1. N_O in low-density a-InGaZnO4 (4.75 g/cm³), O site with Ga–O = 1.82 Å and In–O = 2.07, 2.17 Å before defect formation: hybrid DFT (HSE06) (remark: a learned potential made the glass; not checked against measurements, and a related check on crystals missed; one site in one model) energy of reaction of ½N2 with the oxygen vacancy of charge 0 to give a filled site of charge -1 (Fermi level at the bottom of the conduction band, negative if energetically favourable) 0.92 eV, energy of reaction of ½N2 with the oxygen vacancy of charge +2 to give a filled site of charge -1 (Fermi level at the bottom of the conduction band, negative if energetically favourable) -1.04 eV
2. clean Mo(110), surface Mo atom (bonded to 10 Mo, and to O and C of the adsorbate; 0.1 Å above the adsorbate-free surface's top heavy atom; one of 3 alike) beside reacted tricarbonyl(2,3-dimethylbutadiene)ruthenium (split into C8H10O2Ru (on Mo) and CO (on Mo)), adsorbed at an areal density of 0.89/nm²: RPBE ΔSCF on r2SCAN+rVV10 geometries (remark: its lab check passed, but had no case like this; other products may be lower) Mo 3d5/2 core-level binding energy relative to EF (calibrated against one experimental peak) 227.98 eV, molybdenum 3d5/2 core-electron binding energy shift (ΔCEBE) from the same level in the substrate 0.09 eV
3. H2O2-mediated oxidation of the SiGe model compound GeH2(SiH3)–H at the Ge–H bond in water, one-step oxidation pathway at c_etchant = 1 M, model with 3 additional explicit H₂O: PBE0-D3(BJ)/SMD//B3LYP-D4 (remark: this method missed its lab check; B3LYP-D4 and ωB97M-V disagree, so the saddle may be misplaced; ωB97M-V's barriers for Ge and SiGe are far above those from measured etch rates) largest free energy barrier at 25 °C measured from the reactants or any preceding minimum 131.5 kJ mol⁻¹, log10 of the per-bond transition state theory rate in s⁻¹ at 25 °C in 1 M etchant -10.2
4. HCl adsorbed on α-quartz SiO2(10-10) with 7.6 vicinal silanols per nm², coverage 0.76 per nm², intact: HSE06-D3//r2SCAN+rVV10 (remark: the same calculation in r2SCAN+rVV10 missed its lab check) adsorption energy, negative when adsorption is favourable -0.41 eV